Simulation summary

1. In3CuAu2 in P-3m1, No. 164: PBE volume per atom 21.8 A^3/atom
2. NbTaC2 in P4/mmm, No. 123, +1.5% (110) biaxial strain: SevenNet-l3i5 (machine-learned potential) volume per atom 11.6 A^3/atom